the reaction CH3C(CH)C(CH3)CHO* → CH3C(C)C(CH3)CHO* + H* on Ru(10-15) by non-spin-polarized r2SCAN+rVV10//rev-vdW-DF2 (remark: the same calculation in rev-vdW-DF2 missed its lab check; these minima needn't be the lowest) → forward barrier from the local minimum just before the transition state 0.067 eV, reverse barrier from the local minimum just after the transition state 0.794 eV
the reaction CH3CH2CHCH2* → CH3CHCHCH2* + H* on Rh(211) by non-spin-polarized r2SCAN+rVV10//rev-vdW-DF2 (remark: the same calculation in rev-vdW-DF2 missed its lab check; these minima needn't be the lowest) → forward barrier from the local minimum just before the transition state 0.036 eV, reverse barrier from the local minimum just after the transition state 0.511 eV
*CH3I → *CH3 + *I over Ir(111) by non-spin-polarized r2SCAN+rVV10//rev-vdW-DF2 in VASP (remark: the same calculation in rev-vdW-DF2 missed its lab check; these minima needn't be the lowest) → forward barrier from the local minimum just before the transition state 0.488 eV, reverse barrier from the local minimum just after the transition state 1.990 eV